Crystal & Symmetry & System & Theory & Remark & E_f [eV] \\
\hline
HfPo & P63/mmc & neutral Po vacancy, 36-atom cell, Hf-rich & DFT (PBEsol) & - & 1.5 \\
InAl₅As₆ & R3, rhombohedral & neutral V_As (site 3 of 4), 24-atom cell, from the pure elements & MACE-MPA-0+D3(BJ) (machine-learned potential) & - & 3.8 \\
Fr2WF6 & Fm-3m & neutral Fr vacancy, 36-atom cell, from the pure elements & DFT (PBEsol) & - & 1.4 \\
Cd₃Zn₃S₄Te₂ & Cm, monoclinic & neutral Zn_Cd (site 3 of 3), 36-atom cell, from the pure elements & DFT (PBEsol) & - & -0.1 \\
Ga₃Al₄As₇ & Imm2, orthorhombic & neutral As_Al (site 1 of 2), 28-atom cell, from the pure elements & HSE06 hybrid DFT & doubtful: it includes the strain energy of another functional's geometry & 2.8 \\
Ta₃MoAs₃P & Cm, monoclinic & neutral V_Ta (site 1 of 3), 24-atom cell, from the pure elements & r2SCAN meta-GGA & - & 2.4 \\
Y3PdNiCuAl3 & P3 & neutral Y vacancy, 27-atom cell, from the pure elements & HSE06 hybrid DFT & doubtful: it includes the strain energy of another functional's geometry & 3.5 \\
MnPd₇ & Fm3̄m, cubic & neutral V_Pd (next to 12 Pd), 32-atom cell, Pd-rich & DFT (PBEsol) & not the ground state & 1.7 \\